DFT results

CaZn3O4 (R-3m, #166) / HLE16 (remark: doubtful) / hole mass (harmonic mean over directions) 1.352 m_e
AcScSeO6 (P312, #149) / r²SCAN / hole mass (harmonic mean over directions) 1.393 m_e
BaGa2S2Te2 (Cccm) / PBEsol+D3(BJ) / hole mass (harmonic mean over directions) 0.643 m_e
Tl2PbI4 (C2/m, #12) / r²SCAN+SOC / hole mass (harmonic mean over directions) 0.477 m_e
CaInFeF6 (P3m1, #156) / r²SCAN / hole mass (harmonic mean over directions) 1.876 m_e / largest spin moment on one atom 4.115 μB
KRb3SeSO6 (P3m1) / GGA-PBEsol (remark: doubtful) / hole mass (harmonic mean over directions) 5.618 m_e
SrCaSeTe (R3m, #160) / r²SCAN / hole mass (harmonic mean over directions) 0.422 m_e
TiSiC2 (P3m1, #156) / GLLB-SC / hole mass (harmonic mean over directions) 0.572 m_e
InPOTeSe2 (P1) / r²SCAN+D3(BJ)-ATM / hole mass (harmonic mean over directions) 0.961 m_e
MgGeO3 (R32) / r²SCAN (remark: doubtful: two programs disagree under PBEsol) / hole mass (harmonic mean over directions) 2.574 m_e
Zn3PI3 (Pm) / MS-PBEl / hole mass (harmonic mean over directions) 0.841 m_e
Lu2B2O4SeS (Cm, #8) / r²SCAN+D3(BJ) (remark: doubtful) / hole mass (harmonic mean over directions) 0.739 m_e
LiTiNO (Pmmn) / GGA-PBEsol / hole mass (harmonic mean over directions) 0.368 m_e / shear modulus (Hill average) 111.7 GPa / Young's modulus (Hill average) 270.0 GPa / Poisson's ratio (Hill average) 0.208 / longitudinal speed of sound in a polycrystal 8.790 km/s
Ga3AlP2Sb2 (Cmm2, #35) / AK13 / hole mass (harmonic mean over directions) 0.216 m_e
BAl4Sb5 (Cm, #8) / r²SCAN / hole mass (harmonic mean over directions) 0.176 m_e
Sn2PtSe6 (P-31m) / LDA / hole mass (harmonic mean over directions) 0.145 m_e / shear modulus (Hill average) 19.77 GPa / Young's modulus (Hill average) 50.45 GPa / elastic constant C11 124.8 GPa / elastic constant C12 34.78 GPa
InAl3P2Sb2 (P-4m2, #115) / LAK / hole mass (harmonic mean over directions) 0.247 m_e
ScBi2AsSe4Te2 (Cm) / r²SCAN+D3(BJ) (remark: doubtful) / hole mass (harmonic mean over directions) 0.579 m_e
CaBiS2Br (C2/m, #12) / GGA-PBEsol / hole mass (harmonic mean over directions) 2.324 m_e / shear modulus (Hill average) 18.61 GPa / Young's modulus (Hill average) 47.34 GPa / Poisson's ratio (Hill average) 0.272 / longitudinal speed of sound in a polycrystal 3.470 km/s
Na4H2O2BrCl (Pm, #6) / GGA-PBEsol (remark: doubtful) / hole mass (harmonic mean over directions) 1.145 m_e
Li2InGaO4 (I-4) / GGA-PBEsol / hole mass (harmonic mean over directions) 0.984 m_e / shear modulus (Hill average) 33.47 GPa / Young's modulus (Hill average) 88.39 GPa / elastic constant C11 95.03 GPa / elastic constant C12 67.78 GPa
CsKNaAu3Bi2 (R3m) / LDA (VWN) / hole mass (harmonic mean over directions) 0.248 m_e
ZrSiC2 (P6_3mc, #186) / GGA-PBEsol / hole mass (harmonic mean over directions) 0.199 m_e / shear modulus (Hill average) 43.75 GPa / Young's modulus (Hill average) 120.6 GPa / elastic constant C11 274.0 GPa / elastic constant C12 94.65 GPa
KMgAgTe2 (I-4m2, #119) / r²SCAN / hole mass (harmonic mean over directions) 0.760 m_e
Mg2Zn4Se5Te (P3, #143) / SOGGA / hole mass (harmonic mean over directions) 0.309 m_e
Sb2S2Te (R-3m) / rev-vdW-DF2 (remark: doubtful) / hole mass (harmonic mean over directions) 0.437 m_e
BeMg3Te2S2 (Cm, #8) / GGA-PBEsol / hole mass (harmonic mean over directions) 0.583 m_e / shear modulus (Hill average) 17.79 GPa / Young's modulus (Hill average) 47.71 GPa / highest zone-centre vibration of the computed cell 468.3 cm⁻¹ / energy of mixing from BeMg3Te4 and BeMg3S4 in the Cm structure 59.46 meV/atom / Poisson's ratio (Hill average) 0.341
In2S2Se (I4_1md, #109) / LDA / hole mass (harmonic mean over directions) 0.590 m_e / highest zone-centre vibration of the computed cell 348.2 cm⁻¹
LiScRhP (F-43m, #216) / MS2 / hole mass (harmonic mean over directions) 0.322 m_e
ZnInAlS4 (I-4, #82) / GGA-PBEsol (remark: doubtful) / hole mass (harmonic mean over directions) 0.482 m_e
ZnPInS4 (Imma) / GGA-PBEsol / hole mass (harmonic mean over directions) 0.679 m_e / shear modulus (Hill average) 30.32 GPa / Young's modulus (Hill average) 80.48 GPa / Poisson's ratio (Hill average) 0.327 / longitudinal speed of sound in a polycrystal 5.373 km/s
In5AlSb6 (R3, #146) / r²SCAN / hole mass (harmonic mean over directions) 0.070 m_e